First-principles data

Q: What does DFT-PBEsol give for Cu3Ti-type Cu3Sn (shear strain of +4.5% between the [010] and [100] directions)?
A: The DOS within ~0.2 eV of EF is 0.264 states/eV per atom, the E_strain is 5.595 meV per atom and the τ_shear is 2.780 GPa.